{"compound": "HNEtMe adsorbed on Ru(0001), with a quarter layer of O in hcp hollows (2×2)", "system": "molecular adsorbate, areal density 0.99 nm⁻²", "method": "rev-vdW-DF2", "shortest interfacial N-Ru bond, adsorbate N to substrate Ru [Å]": 2.29}